DFT results

amorphous HfO2 with 6.7 F per nm², surface Hf atom (bonded to 5 O and F, and to N of the adsorbate; 3.3 Å below the adsorbate-free surface's top heavy atom) beside intact adsorbed SiMe3(NMe2), coverage 0.84 per nm²; r2SCAN ΔSCF on r2SCAN+rVV10 geometries (remark: its lab check passed, but had no case like this; one small patch, and a learned potential made the glass; the surface is metastable, as it has a lower form; its calibration, in a metal, may not carry over; less sure for a transition metal in a compound); core-level Hf 4f7/2 binding energy (from the vacuum level of the adsorbate-free surface, calibrated to one measured line): 22.53 eV